WF5 adsorbed on W(110) was studied in rev-vdW-DF2, where its shortest W(adsorbate)–W(surface) bond length equals 2.67 Å, its shortest adsorbate-to-substrate F–W bond distance equals 2.18 Å and its maximum W–F bond distance in the adsorbate equals 2.01 Å.